Calculated properties

## monoclinic Mo5Ni (No. 12)
r2SCAN results
mean density of states in a window of roughly ±0.2 eV centred on EF: 0.792 states/eV per atom

## As10Te3 (R-3m), at 3 GPa
r2SCAN+D3(BJ) results
(V − V0)/V0: -6.347 %